Computed values

At the r²SCAN level, I trapped at a vacancy of N in HfN (space group Fm-3m) (remark: not checked against measurements; the lowest interstitial has a host atom off its site, which may take a high barrier to reach; the small cell strains the interstitial, raising its energy; the small cell strains the trapped impurity, raising its energy) shows a base-10 logarithm of the number of vacancies per host atom needed to bind half of the iodine atoms at 100 °C of -75.6, a base-10 logarithm of the number of vacancies per host atom needed to bind half of the iodine atoms at 400 °C of -41.4 and a base-10 logarithm of the number of vacancies per host atom needed to bind half of the iodine atoms at 800 °C of -25.6. At the RPBE on rescaled r2SCAN geometries level, I bound to the Ti vacancy in dititanium nitride (space group P4$_{2}$/mnm) (remark: not checked against measurements; the lowest interstitial has a host atom off its site, which may take a high barrier to reach; in the undisturbed crystal it would dissolve less, bind to vacancies more strongly and perhaps move faster; the small cell strains the interstitial, raising its energy) shows a base-10 logarithm of the number of vacancies per host atom needed to bind half of the iodine atoms at 100 °C of -70.3, a base-10 logarithm of the number of vacancies per host atom needed to bind half of the iodine atoms at 400 °C of -39.2 and a base-10 logarithm of the number of vacancies per host atom needed to bind half of the iodine atoms at 800 °C of -24.8.